HSEsol run on CuGeTi2 (space group P4/mmm, No. 123), +0.5% biaxial strain in the (001) plane finished: frequency of the lowest Γ-point optical mode (negative values denote imaginary frequencies) = 125.5 cm-1
DFT (PBEsol) run on SrMg2Pd (space group R3m) finished: frequency of the lowest Γ-point optical mode (negative values denote imaginary frequencies) = 80.96 cm-1
DFT (r2SCAN) run on Al2CaGe2 (space group P-3m1, No. 164), on the lattice of YAl2Ge2 finished: frequency of the lowest Γ-point optical mode (negative values denote imaginary frequencies) = 92.69 cm-1
PET-MAD-S 1.6 (machine-learned potential) run on Li2CsCl3 (space group Immm), on the lattice of Li2TlCl3 finished: frequency of the lowest Γ-point optical mode (negative values denote imaginary frequencies) = 18.62 cm-1
hybrid DFT (HSE06) run on CdHgS3SeZn2 (space group Pm, No. 6), +2.4% biaxial strain in the (001) plane, other dimensions held finished: frequency of the lowest Γ-point optical mode (negative values denote imaginary frequencies) = 35.76 cm-1
DFT (PBEsol) run on GaIr2Ti (space group Fm-3m, No. 225), on the lattice of MnIr2Ga (remark: doubtful) finished: frequency of the lowest Γ-point optical mode (negative values denote imaginary frequencies) = 28.39 cm-1
DFT (r2SCAN) run on C7Ge5Ti2 (space group R3m, No. 160), +2.4% biaxial strain in the (0001) plane, other dimensions held finished: frequency of the lowest Γ-point optical mode (negative values denote imaginary frequencies) = 60.97 cm-1, orientationally averaged electronic relative permittivity ε_r,∞ = 10.22, zero-frequency electronic refractive index (directional average) = 3.196
GAM run on Ag2GeSTe2 (space group Cmc21, No. 36), at 1 GPa finished: frequency of the lowest Γ-point optical mode (negative values denote imaginary frequencies) = 18.91 cm-1